First-principles data

Compound & Case & Theory & Shortest O_ads–W_surf bond distance [Å] & Largest change in O–H bond distance upon adsorption [Å] & Largest change in C–O bond distance upon adsorption [Å] & Maximum change in C–C bond length upon adsorption [Å] \\
\hline
2,2,6,6-tetramethyl-3,5-heptanedione (enol) adsorbed on W(110), with half a layer of O in threefold hollows (2×1) & coverage 0.59 × 10¹⁴ cm⁻², molecular state & r²SCAN+rVV10 & 2.21 & -0.050 & 0.019 & -0.013 \\